At the CCSD(T)//ωB97X-D3(BJ) level, e + InCl2I → Cl + InClI+ + 2e (dissociative ionization, gas phase) (remark: not checked against measurements) shows a thermochemical threshold energy at 0 K of 11.35 eV.
According to r2SCAN+rVV10, Ca-doped polar orthorhombic ZrO2 (Pca2₁) with Ca on 3.12% of cation sites and charge-compensating vacancies on 1.56% of O sites ((001) film, -3% biaxial strain, one Zr31CaO63 SQS) (remark: not checked against measurements) has a lattice constant a of 5.115 Å, a lattice constant b of 4.913 Å and a lattice constant c of 5.211 Å.
According to LAK on r2SCAN geometries, an O atom (bonded to 1 Ga and 2 Zn; to 1 Ga and 3 Zn without the defect; 3.48 Å from the defect) at interstitial H (charge -1; as a hydroxyl; nearest metals Ga at 2.3 Å, Zn at 2.3 Å, Zn at 2.4 Å, Zn at 2.6 Å and Zn at 2.7 Å) in amorphous gallium zinc oxide with an atomic Ga:Zn ratio of 1:2 (remark: such values missed their lab check; a learned potential made the glass; metals trap two of the electrons, and in HSE06 such forms are almost never as stable as charge +1; includes a lasting rearrangement of the glass) has a quadrupole coupling C_Q of ¹⁷O of 4.66 MHz.
According to HSE06 hybrid DFT, Se-substitutional In in freestanding ML 2H-MoSe2 has a most stable charge with Fermi level in mid gap of 0.00 e, a highest stable charge of 1 e and a lowest stable charge of -1 e.
According to RPBE, an N dangling bond (backed by two Si) near the interface of Si3N4 on the polar faces of Al0.25Ga0.75N (5.5 Å into the amorphous Si3N4 from interface 1, the metal face, (0001), of Al0.25Ga0.75N against Si3N4, total charge 0, reaction: N• + H2 → N-H + H) (remark: one path at one site in one model; the released atom ends up bonded, not free; the start is hardly a minimum; not checked against measurements) has a forward barrier of 0.00 eV and a reaction energy (final less initial state) of -1.03 eV.
At the r2SCAN meta-GGA level, interstitial F in amorphous InGaZnO4 of low density (4.75 g/cm³) (at a site where it rests at charge -1 as a fluoride ion, with F bonded to Zn at 1.95 Å, In at 2.25 Å, Fermi level at the conduction band minimum, against ½F2) (remark: a learned potential made the glass; not checked against measurements; one site in one model) shows a formation energy (charge -1) of -3.05 eV.
According to r2SCAN meta-GGA, an In atom (bonded to 5 O; 3.46 Å from the defect) at interstitial H (charge +1; as a hydroxyl; nearest metals Zn at 2.4 Å, Zn at 2.5 Å, In at 2.8 Å, Ga at 3.0 Å and In at 3.1 Å) in amorphous In-Ga-Zn-O (In:Ga:Zn = 2:1:2) (remark: such values missed their lab check, which had only other elements; a learned potential made the glass) has a quadrupole coupling C_Q of ¹¹⁵In of 155 MHz and a field-gradient asymmetry η of 0.58.
According to HSE06 ΔSCF on r2SCAN+rVV10 geometries, an F atom (bonded to Si of the surface; one of 2 alike) of reacted ClF3 (split into ClFO (with O from the slab, with no bond to the surface) and 2 × F (on Si)) on dehydrated amorphous SiO2 surface exposing strained silicon atoms and bearing 1.4 free OH groups per square nanometer (surface coverage 0.69 nm⁻²) (remark: its lab check passed, but had no case like this; one small patch, and a learned potential made the glass; the surface is metastable, as it has a lower form; other products may be lower) has a core-level F 1s binding energy (from the vacuum level of the adsorbate-free surface, calibrated to one measured line) of 692.43 eV.
According to ωB97M(2)//PBE0-D3(BJ), the gas-phase reaction Si(vinyl)Cl3 → SiCl3 + vinyl (remark: not checked against measurements) has a bond dissociation enthalpy at 298 K of 428.2 kJ/mol.
According to r2SCAN-D4/SMD//B3LYP-D4, the breaking of the Si-N bond by F⁻(aq) in silicon nitride modeled as the cluster Si(OH)3-NHSiH3 (1 further explicit water, etchant at 1 mol/L, associative path) (remark: this method missed its lab check; with so few waters the separated reactants lie too high, so the etchant seems too reactive; ωB97M-V's Si-N barriers are far below those from measured etch rates) has a Gibbs energy barrier at 25 °C (largest rise from the reactants or any minimum reached first) of 46.4 kJ/mol and a log10 of the Eyring rate per bond in s⁻¹ (25 °C, 1 mol/L of etchant) of 4.7.
According to PBE0-D3(BJ)//ωB97X-D3(BJ), the gas-phase dissociative ionization e⁻ + SiHBr2I → SiBr2I + H⁺ + 2 e⁻ (remark: not checked against measurements) has a thermochemical threshold energy at 0 K of 17.08 eV.
According to rev-vdW-DF2, *CH3CH2NHCH3 → *CH3CHNHCH3 + *H over Ru(0001) (remark: not checked against measurements) has a reaction energy (each species adsorbed separately) of -0.35 eV.
According to HSE06 ΔSCF on r2SCAN+rVV10 geometries, a Cl atom (bonded to Ta; accepting an H bond from O; one of 4 alike) of intact adsorbed TaCl5 on amorphous Al2O3 with 7.2 OH per nm² (coverage 0.90 per nm²) (remark: its lab check passed, but had no case like this; one small patch, and a learned potential made the glass; the surface is metastable, as it has a lower form; a bond of the surface opens) has a core-level Cl 2p3/2 binding energy (from the vacuum level of the adsorbate-free surface, calibrated to one measured line) of 203.27 eV.
According to optB88-vdW//r2SCAN+rVV10, the reaction AlCl3 → AlCl2* + Cl* on bare Cu(111) (0.88 nm² cell) (remark: not checked against measurements) has a reaction energy (from the separated reactants to the adsorbed products) of -1.10 eV.
At the harmonic transition-state theory on r2SCAN+rVV10//rev-vdW-DF2 level, the step in which adsorbed CH3CH2OH and adsorbed O react to give adsorbed CH3CH2O and adsorbed OH on W(110) (remark: the same calculation in rev-vdW-DF2 missed its lab check on barriers) shows a log10 of the backward rate constant in s⁻¹ (300 °C, per site at unit coverages) of 8.8.
At the transition-state theory on optB88-vdW//r2SCAN+rVV10 level, pentanenitrile adsorbed on TiN(100) (clean surface) (1.16 nm² surface unit cell, gas-phase pressure of 10 Pa) (remark: not checked against measurements) shows a log10 of the equilibrium fractional coverage by the intact molecule, ignoring reactions (250 °C) of -3.9.